First-principles data

LiMn2Ti3O8 (space group R-3m) / r2SCAN (remark: the magnetic order is undecided) / magnetization M: 0.64 μB/atom
BaIn2Cl6 (space group P-6c2) / HSE06 / computed E_g: 3.00 eV
norsethite BaMg(CO3)2 (space group R-3m) / r2SCAN / shear modulus μ: 37 GPa / elastic modulus: 96 GPa
Ca3SnI8 (space group R-3m) / r2SCAN+rVV10 / cell volume per atom: 40.4 Å3/atom
MnRhO3 (space group R3) / r2SCAN+U / largest site-resolved magnetic moment: 3.84 μB / J_s: 0.89 T / lowest energy among non-FM spin configurations, referenced to FM: 22.2 meV per magnetic atom
cubic RbCaF3 / PBE / shear modulus μ: 26 GPa / elastic modulus: 66 GPa [lab value: shear modulus 27.28 GPa (cubic perovskite, 298 K, Hill average of measured single-crystal elastic constants, ultrasonic pulse)]
K2PdSe2 (space group Immm) / DD-r2SCANH with spin-orbit coupling / computed E_g: 2.03 eV
YSb (space group P63/mmc) / r2SCAN+rVV10 / mass density: 5.75 g/cc / E_compound − E_competing phases: 82 meV/atom / cohesive energy: 4.89 eV atom⁻¹ / electronic density of states at the Fermi level N(E_F): 0.11 per eV per atom [lab value: YSb (Fm-3m): density 5.97 g/cm³ (298 K), cohesive energy 911 kJ/mol (heats of formation)]
SrMgZn (space group Pnma) / PBE / mass density: 3.49 g/cc / E_compound − E_competing phases: 2 meV/atom / cohesive energy: 1.58 eV atom⁻¹ / electronic density of states at the Fermi level N(E_F): 0.65 per eV per atom
Ca2Sn (space group P-62m) / r2SCAN / magnetization M: 0.00 μB/atom
β-TeO2 (space group Pbca) / r2SCAN+D4 / magnetization M: 0.00 μB/atom
Y2Fe3Rh (space group R-3m) / r2SCAN / magnetization M: 1.13 μB/atom
Lu4O5I2 (space group R-3m) / r2SCAN / computed smallest valence-to-conduction band separation at the same k-point: 2.41 eV
Na2MoPdAs2 (space group P2_1/m) / r2SCAN / cell volume per atom: 19.8 Å3/atom
Mg2SiS4 (space group I-42m) / r2SCAN+rVV10 / magnetization M: 0.00 μB/atom
Mn2Fe2Se5 (space group Cm), transition: Curie / r2SCAN linear response / paramagnetic Curie temperature θ_p from linear-response theory: -2008 K